Compound  Space group  Method  Result
Ba2NH  R-3m, no. 166  r2SCAN  mean Bader charge (Ba) 1.31 e; mean Bader charge (N) -1.84 e; mean Bader charge (H) -0.78 e
CeNa2Cl5  Cmcm, no. 63  r2SCAN+U  mean Bader charge (Na) 0.89 e; mean Bader charge (Ce) 2.11 e; mean Bader charge (Cl) -0.78 e
In3Cu2NiZr2Sc  Amm2, no. 38  r2SCAN  mean Bader charge (Sc) 1.54 e; mean Bader charge (Zr) 1.42 e; mean Bader charge (Ni) -0.91 e; mean Bader charge (Cu) -1.18 e; mean Bader charge (In) -0.37 e
Sc4Ti2Si3C3  C2/c  r2SCAN  mean Bader charge (Sc) 1.65 e; mean Bader charge (Ti) 1.59 e; mean Bader charge (Si) -1.16 e; mean Bader charge (C) -2.10 e
La4As2PS  P2/m, no. 10  r2SCAN+rVV10  mean Bader charge (La) 1.67 e; mean Bader charge (As) -1.72 e; mean Bader charge (P) -1.78 e; mean Bader charge (S) -1.46 e
CuBa2F6  I4/mmm, no. 139  r2SCAN  mean Bader charge (Ba) 1.73 e; mean Bader charge (Cu) 1.38 e; mean Bader charge (F) -0.81 e
PtIr2N10H30Cl10  C2/m, no. 12  r2SCAN+rVV10  mean Bader charge (Pt) 1.07 e; mean Bader charge (Ir) 1.22 e; mean Bader charge (N) -1.10 e; mean Bader charge (H) 0.43 e; mean Bader charge (Cl) -0.55 e
MnMoTaTi  F-43m, no. 216  r2SCAN  mean Bader charge (Ti) 1.22 e; mean Bader charge (Ta) 0.30 e; mean Bader charge (Mo) -0.96 e; mean Bader charge (Mn) -0.55 e
TlSO3F  Pnma, no. 62  r2SCAN  mean Bader charge (Tl) 0.91 e; mean Bader charge (S) 4.03 e; mean Bader charge (O) -1.40 e; mean Bader charge (F) -0.73 e
La4Pt3Ga16  P4/mmm  r2SCAN  mean Bader charge (La) 1.33 e; mean Bader charge (Pt) -1.33 e; mean Bader charge (Ga) -0.08 e
Hf11N12  P-1  r2SCAN  mean Bader charge (Hf) 2.12 e; mean Bader charge (N) -1.94 e
InScTeSe  R3m, no. 160  r2SCAN+rVV10  mean Bader charge (Sc) 1.73 e; mean Bader charge (In) 0.58 e; mean Bader charge (Te) -1.09 e; mean Bader charge (Se) -1.23 e
SnTl2TeSe  P21/m, no. 11  r2SCAN+rVV10  mean Bader charge (Tl) 0.45 e; mean Bader charge (Sn) 0.61 e; mean Bader charge (Te) -0.66 e; mean Bader charge (Se) -0.84 e
FeTaY  P4/nmm, no. 129  r2SCAN  mean Bader charge (Y) 1.42 e; mean Bader charge (Ta) 0.39 e; mean Bader charge (Fe) -1.80 e
Pt7MnSr2P3  I-4m2, no. 119  r2SCAN  mean Bader charge (Sr) 1.41 e; mean Bader charge (Mn) 1.13 e; mean Bader charge (Pt) -0.50 e; mean Bader charge (P) -0.15 e
Ta16Cu9O48  Fmmm, no. 69  r2SCAN+U  mean Bader charge (Cu) 1.15 e; mean Bader charge (Ta) 3.06 e; mean Bader charge (O) -1.24 e
Zn3Zr3N  Fd-3m, no. 227  r2SCAN  mean Bader charge (Zr) 1.35 e; mean Bader charge (Zn) -0.70 e; mean Bader charge (N) -1.96 e
Co2FeMn  P4/mmm, no. 123  r2SCAN  mean Bader charge (Mn) 0.45 e; mean Bader charge (Fe) 0.27 e; mean Bader charge (Co) -0.36 e
In2Rh2La5  Cmce, no. 64  r2SCAN  mean Bader charge (La) 1.16 e; mean Bader charge (Rh) -1.65 e; mean Bader charge (In) -1.25 e
CsP4H7  P1, no. 1  r2SCAN  mean Bader charge (Cs) 0.83 e; mean Bader charge (P) 0.71 e; mean Bader charge (H) -0.52 e
MoZnSr2O6  P21/c, no. 14  r2SCAN  mean Bader charge (Sr) 1.64 e; mean Bader charge (Zn) 1.40 e; mean Bader charge (Mo) 2.85 e; mean Bader charge (O) -1.26 e
GaY4AsSe2  P2/m, no. 10  r2SCAN  mean Bader charge (Y) 1.74 e; mean Bader charge (Ga) -2.01 e; mean Bader charge (As) -1.92 e; mean Bader charge (Se) -1.51 e
Al3CuY4  P4/mmm, no. 123  r2SCAN  mean Bader charge (Y) 1.39 e; mean Bader charge (Cu) -1.44 e; mean Bader charge (Al) -1.38 e
In3NiSc12  P4/mmm, no. 123  r2SCAN  mean Bader charge (Sc) 0.89 e; mean Bader charge (Ni) -2.76 e; mean Bader charge (In) -2.41 e
CaHPO3·H2O  P21/c  r2SCAN+rVV10  mean Bader charge (Ca) 1.67 e; mean Bader charge (H) 0.22 e; mean Bader charge (P) 3.67 e; mean Bader charge (O) -1.50 e
PtFr2Po2  Immm, no. 71  r2SCAN+rVV10  mean Bader charge (Fr) 0.72 e; mean Bader charge (Pt) -0.61 e; mean Bader charge (Po) -0.42 e
AuLa2Te  Cmcm, no. 63  r2SCAN+rVV10  mean Bader charge (La) 1.49 e; mean Bader charge (Au) -1.57 e; mean Bader charge (Te) -1.41 e
MgLi3K3I8  R-3m, no. 166  r2SCAN+rVV10  mean Bader charge (K) 0.82 e; mean Bader charge (Li) 0.91 e; mean Bader charge (Mg) 1.68 e; mean Bader charge (I) -0.86 e
Ti2Pd5Cu  I4/mmm  r2SCAN  mean Bader charge (Ti) 1.52 e; mean Bader charge (Pd) -0.59 e; mean Bader charge (Cu) -0.08 e
Dy2C3O9  I213, no. 199  r2SCAN  mean Bader charge (Dy) 2.32 e; mean Bader charge (C) 2.39 e; mean Bader charge (O) -1.31 e
InMgYSr  F-43m, no. 216  r2SCAN  mean Bader charge (Sr) 1.20 e; mean Bader charge (Y) 1.23 e; mean Bader charge (Mg) -0.36 e; mean Bader charge (In) -2.08 e
AcRbSiTe4  P21/m, no. 11  r2SCAN+rVV10  mean Bader charge (Rb) 0.82 e; mean Bader charge (Ac) 1.93 e; mean Bader charge (Si) 0.95 e; mean Bader charge (Te) -0.92 e